DFT results

- H-free amorphous silicon oxycarbide with 9 at.% C (Si42C10O64 model), one Ne atom, at one cell's bottleneck, in a ring of 9 Si and 9 O atoms, centred 2.44 Å from the nearest atom of the undisturbed glass, closest contact Ne to O 2.49 Å: r²SCAN+rVV10 (remark: not checked against measurements; the glass is a bond-switching model) energy barrier for permeation from the gas phase to the highest saddle point on the most favourable path through the glass 0.04 eV, activation energy for diffusion, from the most stable site to the top of the easiest path through the glass 0.20 eV, permeation-barrier zero-point correction ΔE_ZPE 0.02 eV
- Al on the Co sublattice at the Σ3 (112)[1-10] symmetric tilt GB of CaF2-type CoSi2, substituting for Co 1.2 Å from the boundary plane, one solute atom per 1.04 nm²: r²SCAN (remark: not checked against measurements) solute binding energy relative to a substitutional site in bulk CoSi2, negative if bound -0.46 eV